GGA-PBEsol gives atomic O_ads on the (100) face of TiN (Fm-3m, No. 225) (step-site O bonded to 1 edge N, non-reconstructed (501) slab, steps ∥ [010], 10.5 Å terraces, 8.4 Å of step per adsorbate) (remark: not checked against measurements; on a coarse k-mesh; may be a saddle) a relative energy ΔE with respect to the preferred site at the step of 3.53 eV.
GGA-PBEsol gives adsorbed atomic S on the (0001) surface of Ru (P63/mmc) (unreconstructed, with the A step (close-packed, with a square microfacet), on the vicinal (01-19) surface with terraces 10.5 Å wide on average, between A and B steps in turn, one S per 8.1 Å of step, with S at the step, in an hcp hollow, bonded to 2 Ru of the step's edge and 1 Ru of the terrace) (remark: not checked against measurements; on a coarse k-mesh; may be a saddle) a relative energy ΔE with respect to the preferred site at the step of 0.37 eV.